DFT-r2SCAN predicts that a vacant As site near the interface of Al2O3 with As-terminated In0.5Ga0.5As(001) (9.7 Å into the In0.5Ga0.5As from interface 1, the upper As-terminated (001) face of In0.5Ga0.5As against Al2O3, at a site bonded to 2 Ga + 2 In) (remark: one site in one model; one charge is only metastable; the same calculation in HSE06 missed its lab check) has a transition level above valence band of In0.5Ga0.5As (+3/+1) of -0.52 eV and a transition level above valence band of In0.5Ga0.5As (+1/0) of 0.48 eV.
TASK predicts that V_In near the interface of coherently strained In0.5Ga0.5As on InP(001) (2.2 Å into the In0.5Ga0.5As from interface 1, at a site bonded to 4 As) (remark: one site in one model; one charge is only metastable; the defect moves or rebonds away from this site; the same calculation in HSE06 missed its lab check) has a transition level above valence band of In0.5Ga0.5As (+3/+2) of -0.04 eV, a transition level above valence band of In0.5Ga0.5As (+3/+1) of -0.31 eV and a transition level above valence band of In0.5Ga0.5As (+2/+1) of -0.57 eV.